Within r2SCAN+rVV10, the reaction GaCl3(g) → GaCl2* + Cl* (dissociative adsorption; GaCl2 goes to the In atom and Cl to the N atom) at two top atoms that face each other across a trough (bare In and bare N) on clean InN(10-10) surface (surface cell area 1.61 nm²) (remark: a carrier lies partly on the slab's underside) is found to have a Ga-In distance in the product between the atoms that were meant to bond of 3.28 Å and a bond distance of the new Cl-N bond in the product state of 1.79 Å.
tetragonal (P42/nmc) Hf0.5Zr0.5O2 with Sr on 6.25% of the cation sites and compensating vacancies on 3.12% of the O sites (clamped to the polar phase's (111) plane at +2% biaxial strain, in its own lowest orientation, one quasi-random Hf15Zr15Sr2O62 cell) was studied in HSE06 on r2SCAN+rVV10 geometries (remark: the same calculation in r2SCAN+rVV10 missed its lab check; the tetragonal cell is distorted, and is tetragonal only on average), where its energy above the polar Pca2_1 film equals -17.7 meV per formula unit.
A B atom (in BCl2; bonded to 2 Cl, and to 3 W of the surface) of the adsorbed product of the step BCl3 → BCl2* + Cl* on bare W(110) (coverage 0.88 per nm²) was studied in r2SCAN+rVV10 (remark: the product may have lower forms), where its shortest B–Cl bond length equals 1.86 Å, its largest bonded B–Cl distance equals 1.93 Å, its distance from B to the nearest surface W atom equals 2.19 Å, its length of the longest bond from boron to surface tungsten equals 2.49 Å and its Δz above the uppermost heavy atom of the adsorbate-free surface equals 1.6 Å.
O interstitial near the amorphous La2O3/amorphous SiO2 interface (2.7 Å into the amorphous La2O3 from interface 1, bonded to 2 La + 1 O at charge 0, bonded to 3 La + 1 Si at charge -2, Fermi level at the VBM of amorphous La2O3, against O2 molecules) was studied in HSE (remark: one site in one model; includes a wider rearrangement of the stack; the defect moves or rebonds away from this site; not converged with the cell's size; not checked against measurements), where its E_form(q = -2) equals 3.14 eV.
zinc interstitial in amorphous Zn2SiO4 (for q = 0, averaged over cells with only the lowest-energy site of each counted) was studied in PBEsol on r2SCAN geometries (remark: not checked against measurements; a learned potential made the glass; charge or spin leaves the guest in some cells), where its solution energy referenced to bulk Zn equals 0.33 eV and its solution energy referenced to the isolated Zn atom equals -1.25 eV.
Within HSE06-D3(BJ), the band of the symmetric Mo-F stretch of F bonded to Mo (mixed with the Al-O stretch of O bonded to three Al and Mo; one mode per cell) at the reacting site after the step MoF6 → MoF5* + F* on bare (0001) surface of α-Al2O3 (1.4 nm² supercell) (remark: not checked against measurements; the product may have lower forms; less sure, as it couples to atoms that were held) is found to have an infrared intensity per cell for polarization perpendicular to the surface of 4.8 km/mol.
a hexagonal wurtzite Ga0.67Sc0.33N(0001) slab between the Al-terminated (001) surfaces of two IrAl electrodes shorted together (abrupt-interface single-domain slab with 8 cation planes, minority cations forming ordered zigzag chains, film lattice imposed in plane on CsCl-type IrAl) was studied in spin-polarized r2SCAN+rVV10 on geometries relaxed without spin (remark: the same calculation in HSE06 missed its lab check), where its electron barrier height for polarization directed away from the interface equals 0.71 eV, its electron barrier height for polarization directed toward the interface equals 1.93 eV, its hole Schottky barrier height with polarization pointing away from the interface equals 2.78 eV and its hole barrier height for polarization directed toward the interface equals 1.56 eV.
An In atom (neighbours O at 2.03, 2.07, 2.09, 2.16 and 2.49 Å; nearest metal Zn at 3.09 Å; 4.51 Å from the defect) at an O vacancy holding one H (charge 0; as H on metal; the missing O was bonded to 2 In and 2 Ga; nearest metals Ga at 2.0 Å, In at 2.1 Å, Ga at 2.2 Å, In at 2.2 Å and Zn at 3.4 Å) in a-In–Ga–Zn–O with cation ratio In:Ga:Zn = 2:3:1 was studied in r²SCAN (remark: a learned potential made the glass; it may ionize in a larger cell; this form is never the stable one in HSE06), where its site-projected s spin magnetisation (PAW sphere) equals 0.010 electrons, its p component of the local spin magnetization in the PAW sphere equals 0.004 electrons and its spin-up minus spin-down d occupation in the atom's PAW sphere equals 0.000 electrons.
Within rev-vdW-DF2, the reaction Al(dmap)Cl2* → Al(dmap)Cl* + Cl* on Al-terminated NiAl(100) (dmap: 1-dimethylamino-2-propoxide) is found to have an Al–Cl distance in the transition state, breaking bond of 3.04 Å, an imaginary frequency of the transition state (magnitude, rigid slab) of 48 1/cm, a transition-state net Bader charge of the adsorbate of -1.60 e and a change in forward activation energy on including zero-point energy of 0.00 eV.
Within LDA, Gd:HfO2 in the antipolar Pbca phase, 6.25 cation% Gd, with compensating V_O on 1.56% of O sites (0% biaxial strain relative to the polar phase's (111) plane, lowest-energy orientation for this phase, one Hf30Gd2O63 SQS cell) (remark: not checked against measurements) is found to have an energy above the polar Pca2_1 film of -10.8 meV per formula unit.
An N atom (bonded to 2 C, and to Zn of the surface) of intact adsorbed pyridine on hydroxylated w-ZnO(0001) with a bridging OH coverage of 5.6 nm⁻² (coverage = 0.92/nm2) was studied in r2SCAN ΔSCF on r2SCAN+rVV10 geometries (remark: not checked against measurements; the slab has an unscreened polarization field; a bond of the surface opens; less sure, as electrons probably drifted into a level that the hole pulls down), where its CLS of N 1s relative to N bonded to 2 C in pyridine vapour equals -1.03 eV and its final-state (screening) part of the N 1s shift (relative to N bonded to 2 C in gaseous pyridine) equals -1.94 eV.
Within B3LYP-D4/C-PCM, aqueous Si-Si bond cleavage of SiF2-Si by F⁻ plus NH4⁺, ten-atom silicon cage capped with H, edge site, as on the (100) face (cluster model) (1 M pre-complexed etchant, +3 explicit H2O, associative route) (remark: this method missed its lab check) is found to have an increase in Gibbs energy at 25 °C across the pair of points setting the barrier in ωB97M-V of 60.2 kJ/mol.
A Mn_Hf center in HfSiO4 [No. 141] (charge -2, spin 5/2, about D2d symmetry, nucleus: Mn with 8 O at 2.17 to 2.42 Å, part of the defect and with the most spin) was studied in PBEsol on HSE06 geometries (remark: not checked against measurements), where its ⁵⁵Mn quadrupole coupling constant CQ equals 28.8 MHz.
A Pt_i center in MoP [No. 187] was studied in PBEsol on r2SCAN geometries (remark: not checked against measurements), where its solution energy of Pt relative to bulk Pt equals 5.58 eV.
Within r2SCAN molecular dynamics, a recoil event initiated on the antimony sublattice of AlSb [No. 216] (4 Al nearest neighbours, 144-atom supercell at 0 K, initial velocity ~3° from [111] and 68° from the vector to one of those neighbours, aimed to miss the Al atom 4.6 Å ahead by 2.3 Å) (remark: not checked against measurements; from the kinematics of one head-on collision with a free atom) is found to have a threshold Xe ion energy for any lasting displacement damage of 12.5 eV and a knock-on threshold Eth (incident electron energy, any stable defect) of 474 keV.
A Zr_Al center in PtAl2 [No. 225] (rich limits from the elemental reference phases or the onset of spontaneous vacancy formation, neglecting secondary compound phases) was studied in optB86b-vdW on r2SCAN geometries (remark: not checked against measurements), where its solution energy of Zr under Pt-rich conditions, relative to bulk Zr equals -0.81 eV and its solution energy of Zr under Al-rich conditions, relative to bulk Zr equals 0.52 eV.
Within r2SCAN ΔSCF on r2SCAN+rVV10 geometries, a C atom (in C5H7O2; bonded to H and 2 C) of reacted acetylacetone (enol) (split into C5H7O2 (on In) and H (on O)) on fluorinated (111)-oriented bixbyite In2O3 surface with 3.4 μ-F per nm² (coverage = 0.56/nm2) (remark: not checked against measurements; other products may be lower) is found to have a C 1s core-level shift (CLS) referenced to the C with H and 2 C as bonded neighbors in an isolated Hacac molecule of -0.59 eV, an initial-state part of the C 1s shift (relative to C bonded to H and 2 C in gaseous Hacac) of 0.60 eV and a final-state (screening) part of the C 1s shift (relative to C bonded to H and 2 C in gaseous Hacac) of -1.19 eV.
An ordered monolayer of the thiol C12H23F3S (R-SH → RS* + H*, R = 12,12,12-trifluorododecyl, H* on a surface anion) on clean AlN(10-10) (packing density 3.24 molecules/nm², 1 per supercell) was studied in rev-vdW-DF2, where its no. of gauche bonds in tails equals 0 per cell, its ⟨N_bonds⟩ (molecule–surface) equals 2 per molecule and its avg. bond length, adsorbate S to substrate Al equals 2.48 Å.
Within r2SCAN+rVV10, polar orthorhombic (Pca21) Hf0.5Zr0.5O2 ((011) film at +1% biaxial strain, one quasi-random Hf16Zr16O64 cell, uniform polarization reversal through the tetragonal structure) (remark: this method missed its lab check; real films switch at far lower fields) is found to have a forward intrinsic coercive field (maximum-slope estimate from the switching path) of 14.3 MV/cm and an intrinsic switching field from the maximum slope of the energy path, backward of 14.0 MV/cm.
Within r²SCAN, cleavage along a (10-10) plane doped with Re at Ta sites in TaN [No. 187] (WC structure type, 2.95 Re/nm² = 1 per 4 primitive 2D cells, no net cell charge, interplanar spacing at the cut 1.70 Å, terminations N and Ta on the two faces) (remark: not checked against measurements; r2SCAN probably overstates the clean faces' magnetism) is found to have a rigid ΔW_sep per Re atom (doped minus pure crystal) of -2.61 eV, a maximum traction under rigid separation of 52.4 GPa and a relative change in cohesive strength (peak traction) vs. the pure crystal of -16.7 %.
The etch step (*O)2Si(OH)2 + H2O(g) → (*O)Si(OH)3 + *OH (H2O breaking the Si-O back bond; once the site has reacted with 1 H2O) on α-quartz SiO2 (10-10) slab, vicinal silanol coverage 7.6 nm⁻² (1.31 nm² supercell) was studied in r2SCAN+rVV10 (remark: this method missed its lab check on barriers; a higher saddle may lie on the way), where its intrinsic activation barrier (referenced to the adsorbed reactants) equals 1.73 eV, its ΔETS vs. isolated reactants equals 1.05 eV and its reverse barrier equals 1.10 eV.
N_C at a Lomer edge dislocation in C [No. 227] (Burgers vector 1/2⟨110⟩, line along ⟨110⟩, glide plane (001), core structure: 5/7 ring, one defect per 10.1 Å of line) was studied in r²SCAN (remark: the crystal between the cell's cores is strongly sheared), where its nearest-neighbor distance of N at the dislocation core, charge state 0 equals 1.47 Å, its Löwdin charge on N at the dislocation core in charge state 0 equals -0.19 e, its local magnetic moment of N at the dislocation core, charge state 0 (Hirshfeld partitioning) equals 0.11 μB, its lowest-energy site to core center distance (q = 0) equals 1.9 Å and its excess Voronoi volume of its most stable site in the clean dislocation core, for charge state 0 equals 14.4 %.
An In atom (neighbours O at 2.06, 2.10, 2.16, 2.23 and 2.37 Å; nearest metal Zn at 3.14 Å; 4.61 Å from the defect) at an O vacancy (charge +1; the missing O was bonded to 2 In and 2 Zn; nearest metals Zn at 2.1 Å, In at 2.1 Å, Zn at 2.2 Å, In at 2.3 Å and Ga at 3.7 Å) in a-In–Ga–Zn–O with cation ratio In:Ga:Zn = 5:1:6 was studied in HSE06 on r2SCAN geometries (remark: not checked against measurements; a learned potential made the glass; the structure isn't a minimum in HSE06; it may ionize in a larger cell; this method's Ga and In couplings were 30 to 70% too small in two measured radicals; the isotropic part lacks core polarization; this form is never the stable one in HSE06), where its Fermi contact term for ¹¹⁵In equals 137 MHz, its principal ¹¹⁵In hyperfine coupling constant of least magnitude equals 135 MHz, its intermediate-magnitude principal value of the ¹¹⁵In hyperfine tensor equals 135 MHz and its ¹¹⁵In A-tensor principal value (largest by absolute value) equals 140 MHz.
Within HSE06 on r2SCAN geometries, an O atom (bonded to 1 Ga and 2 Zn; 2.59 Å from the defect) at interstitial H (charge -1; as H on metal; nearest metals Ga at 1.7 Å, Zn at 1.7 Å, Ga at 2.6 Å, Zn at 2.9 Å and Zn at 3.3 Å) in amorphous Ga-Zn oxide (Ga:Zn = 1:2) (remark: such values missed their lab check; a learned potential made the glass; usually not the lowest form at this charge) is found to have a NQCC C_Q for ¹⁷O of 5.15 MHz.